Calculated properties

When a neutral iodine vacancy (V_I) (site 1 of 2) in monoclinic CsAuI4O12 (C2) (36-atom supercell, referenced to the pure elements) is calculated with PBEsol, the E_f is 3.74 eV.
We ran SG4 on a neutral native titanium interstitial (Ti_i) in trigonal Ti6N (P-31m) (28-atom host supercell) and found that its average DOS within approximately ±0.4 eV of the Fermi level is 0.974 states/eV per atom.